Simulation summary

| compound | symmetry | case | method | work function [eV] | lab value |
|---|---|---|---|---|---|
| Nb₃Cr₃N | Fd3̄m, cubic | (111) slab, top layer 3 Nb, then CrN₃ | r²SCAN | 3.83 | - |
| La2Zn17 | R-3m | (01-12) surface, ending in half a plane of Zn over La | r²SCAN | 3.80 | - |
| α″-Fe₈N | - | (001) slab, top layer half a layer of Fe, then Fe | r²SCAN | 3.66 | - |
| Nb₃VSe₆ | P6₃22, hexagonal | (101̄0) slab, top layer Nb₂VSe₄, then Nb₂VSe₄ | r²SCAN | 4.40 | - |
| CuIr₂O₆ | P4₂/mnm, tetragonal | (100) slab, top layer 3 O, then CuIr₂ | r²SCAN | 6.54 | - |
| Ba₁₀Al₃Ge₇ | P6₃/mcm, hexagonal | (101̄1) slab, top layer Ba, then AlGe and Ba | r²SCAN | 2.66 | - |
| Gd₃Co₂Ge₄ | C2/m, monoclinic | (100) slab, top layer half a layer of Gd, then Ge | r²SCAN | 2.85 | - |
| 4H-Ag | P63/mmc | (10-10) surface, ending in Ag over 2 Ag | r²SCAN | 4.35 | Ag (Fm-3m): work function 4.7 eV (photoelectric) |
| Y₃GaS | Cmcm, orthorhombic | (001) slab, top layer Y, then S | r2SCAN+rVV10 | 3.05 | - |
| Co₆Al₅Si | Cmmm, orthorhombic | (021) slab, top layer half a layer of Co, then Al, Co, Al and Co | r²SCAN | 4.31 | - |
| TiNbGaC | P6̄m2, hexagonal | (101̄1) slab, top layer half a layer of C, then Ga and Ti | r²SCAN | 4.34 | - |
| ZrIrSi | Pnma, orthorhombic | (001) slab, top layer Ir, then Si | r²SCAN | 4.31 | - |
| UV₂Al₂₀ | Fd3̄m, cubic | (110) slab, top layer 5 Al, then UVAl₅ | r²SCAN | 4.39 | - |
| HfMoP | P6̄2m, hexagonal | (112̄0) slab, top layer 2 Mo, then 3 P | r²SCAN | 3.71 | - |
| LaCoSb2 | P4/nmm | (001) surface, ending in La over Sb | r²SCAN | 2.29 | - |
| Ni₃PtSi₄ | Pm, monoclinic | (100) slab, top layer Si, then 2 Ni | r²SCAN | 4.84 | - |
| Zr₃Co₂CuAl₃ | P6̄2m, hexagonal | (112̄0) slab, top layer 2 Al, then Co₂Cu | r²SCAN | 4.06 | - |
| La₄PdAu₃ | Pmm2, orthorhombic | (001) slab, top layer La, then Au | r²SCAN | 2.73 | - |
| Co₃Ni₈ | C2/m, monoclinic | (113) slab, top layer Co₃Ni₈, then Co₃Ni₈ | r²SCAN | 4.95 | - |
| Sr₂BiIrO₆ | P2₁/c, monoclinic | (111) slab, top layer O, then O | r²SCAN | 4.21 | - |
| Y₃Ga₅ | Pnma, orthorhombic | (100) slab, top layer Ga, then Ga and 2 Y | r²SCAN | 3.58 | - |
| VGa | P4/mmm, tetragonal | (001) slab, top layer Ga, then V | r²SCAN | 4.77 | - |
| dimolybdenum nitride | Pbcn, orthorhombic | (100) slab, top layer 2 Mo, then N | r²SCAN | 4.99 | Mo2N (phase not stated): work function 5.33 eV |
| Sc7Pd2Se2 | Imm2 | (010) surface, ending in Sc over Sc and Sc | r²SCAN | 3.48 | - |
| tetragonal yttrium dicarbide | I4/mmm, tetragonal | (110) slab, top layer YC₂, then YC₂ | r²SCAN | 2.40 | - |
| NiPt5 | P4/mmm | (100) surface, ending in half a plane of NiPt2 over 3 Pt | r²SCAN | 5.21 | - |
| Mg₃Rh₄Sb | R3̄m, rhombohedral | (101̄1) slab, top layer Mg, then Rh, Mg, Rh and Sb | r²SCAN | 3.75 | - |
| PrRh₂Ge₂ | I4/mmm, tetragonal | (103) slab, top layer Rh, then Ge | r²SCAN | 4.09 | - |
| YPt₂B | P6₂22, hexagonal | (101̄1) slab, top layer half a layer of Y, then YPt | r²SCAN | 3.11 | - |
| Sc₄PSe₂S | P2/m, monoclinic | (111) slab, top layer Sc₄PSe₂S, then Sc₄PSe₂S | r²SCAN | 3.05 | - |
| Ta₄Rh₅Sb₅ | I4̄, tetragonal | (110) slab, top layer Rh, then TaSb | r²SCAN | 4.26 | - |
| WMo₃ | P4/mmm, tetragonal | (110) slab, top layer WMo₃, then WMo₃ | r²SCAN | 4.63 | - |